Computed values

[PBEsol] KMnSbI6 [P312], (11-20) surface, 3.8 Å film (remark: doubtful: a label or description may not fit the structure that was computed): electron affinity χ = 4.5 eV
[PET-MAD-S 1.6 (machine-learned potential)] AgAlSe2 [R-3m], (10-10) surface, 6.4 Å film: E_surf = 0.2 J/m^2
[PET-OMAD-S (machine-learned potential)] C6NbTa5 [P-3m1], hafnium atom occupying a niobium lattice site (HfNb), 1 in 4: substitution energy = -1.0 eV
[TASK] AsCrSe [Pca21], neutral arsenic self-interstitial (As_i), 24-atom cell: total magnetic moment per cell = 25 Bohr magnetons, maximum atom-resolved spin moment = 3.576 Bohr magnetons